HISS predicts that KGaTe2 in I4/mcm has an effective mass of electrons of 0.29 m_0.
DFT-PBEsol predicts that MnCo3B2 in Fmm2 has a D(E) averaged from about 0.4 eV below to about 0.4 eV above E_F of 0.872 states/eV per atom, a spin polarization ratio near the Fermi energy of -21.87 % and a maximum spin magnetic moment on a single atom of 2.139 Bohr magnetons.